formula & space group & case & theory & remark & substitution energy [eV] \\
\hline
PdCd3 & Pm-3m & Co substituting for Pd, 1 in 8 & MACE-MPA-0 (machine-learned potential) & - & 1.88 \\
SnPbPCl & R3m & point defect Se_P, 1 of 7 replaced & r²SCAN+rVV10 & doubtful: it includes the strain energy of another functional's geometry & -0.42 \\
IrLaSi3 & I4mm & point defect Sr_La, 1 of 5 replaced & DFT (PBE) & - & 1.13 \\
Zn6S5Se & P3m1 & P substituting for S (site 3 of 5), 1 in 20 & DFT (PBEsol) & doubtful & 2.17 \\
CsCl-type GaNi & - & point defect Li_Ni, 1 of 16 replaced & MACE-MPA-0 (machine-learned potential) & - & 0.17 \\
Sb4Se3Te3 & P-1 & Ge substituting for Sb (next to 2 Se and 4 Te), 1 in 12 & PET-OMat-S+D3(BJ) (machine-learned potential) & - & -0.06 \\
AlB2P3 & P3m1 & point defect Si_Al, 1 of 4 replaced & optB88-vdW & doubtful: it includes the strain energy of another functional's geometry & 1.10 \\
CdZnS2 & P-4m2 & Al substituting for Cd, 1 in 8 & PET-OMAD-S (machine-learned potential) & - & -0.54 \\
TiSiC2 & R3m & point defect N_C (next to 1 Si and 3 Ti), 1 of 14 replaced & MS2 & doubtful: it includes the strain energy of another functional's geometry & -2.49 \\
SnSiS2Se2 & C2 & point defect Al_Si, doped at 1 in 5, biaxially strained by +3% in the (001) plane (tetragonal {110}) & DFT (PBEsol) & - & 0.36 \\
Sn2Ge5Si & P3m1 & point defect As_Sn (next to 3 Ge and 1 Si), 1 of 8 replaced & DFT (PBEsol) & - & 0.26 \\
carborundum & I-4m2 & point defect P_C, 1-in-16 doping, with +1% equibiaxial strain parallel to (001) & SevenNet-0 (machine-learned potential) & - & 1.43 \\
CuAl & P-6m2 & point defect Li_Cu, 1 of 18 replaced & optB88-vdW & doubtful: it includes the strain energy of another functional's geometry & -0.22 \\
AlGaAs2 & P1 & point defect Se_As (site 4 of 4), 1 of 16 replaced & PET-MAD-S 1.6 (machine-learned potential) & - & -0.31 \\
ScGe2SbTe5 & P3m1 & point defect B_Ge (site 2 of 2), 1 of 8 replaced & rev-vdW-DF2 & - & 2.70 \\
SnSi3C2Ge2 & P3m1 & Ga substituting for Sn, 1 in 4 & DFT (PBEsol) & - & -0.95 \\
Al2W3TiC2 & P3m1 & tungsten-site vanadium (site 2 of 3), 1 of 12 replaced & r2SCAN meta-GGA & - & -1.52 \\
CaFCl & P6_3/mmc & point defect Sc_Ca, 1 of 8 replaced & r²SCAN+D3(BJ)-ATM & - & 2.19 \\
PdCoFe2 & P4/mmm & point defect Ga_Fe, 1 of 16 replaced & DFT (PBEsol) & - & -1.06 \\
Ca3CTe & Pm-3m & Bi substituting for Te, 1 in 7 & DFT (PBE) & - & 0.64 \\
CuAl2 & P-3m1 & point defect Mn_Cu, 1 of 9 replaced & r2SCAN meta-GGA & - & 0.09 \\
zinc-blende GaSb & F-43m & Hg substituting for Ga, 1 in 16 & r2SCAN meta-GGA & - & 0.86 \\
TlMo3Te3 & P6_3/m & point defect Zn_Tl, 1 of 4 replaced & DFT (PBEsol) & - & 1.04 \\
Sn2GeSi5 & Cmm2 & point defect As_Si (site 3 of 3), 1 of 20 replaced & DFT (PBEsol) & - & 0.28 \\
ilmenite-type manganese metagermanate & R-3 & point defect Bi_Ge, 1 of 8 replaced & DFT (PBEsol) & - & 2.84 \\
Si2GeO6 & C2 & point defect Al_Ge, 1 of 4 replaced & DFT (PBE) & - & -1.28 \\
MoWO6 & Pm & point defect Ta_W, 1 of 4 replaced & optB88-vdW & doubtful: it includes the strain energy of another functional's geometry & -0.34 \\
HfSnZr2O6S2 & Fmm2 & Nb substituting for Zr, 1 in 4 & MACE-MPA-0 (machine-learned potential) & - & 2.38 \\
SnSi2C3 & Imm2 & point defect P_C (4-fold site), 1 of 15 replaced & r2SCAN meta-GGA & doubtful: it includes the strain energy of another functional's geometry & 1.90 \\
Ga3InCu4O8 & P2/m & point defect Si_Ga (site 1 of 3), 1 of 6 replaced & rev-vdW-DF2 & doubtful: it includes the strain energy of another functional's geometry & -0.36 \\
HfSTe & - & point defect Bi_Te in a sheet, 1 of 12 replaced & DFT (PBE) & doubtful: it includes the strain energy of another functional's geometry & 1.53 \\
inverse spinel magnesium gallium oxide & Imma & point defect Sn_Ga (4-fold site), 1 of 16 replaced & MACE-MPA-0 (machine-learned potential) & - & 1.49 \\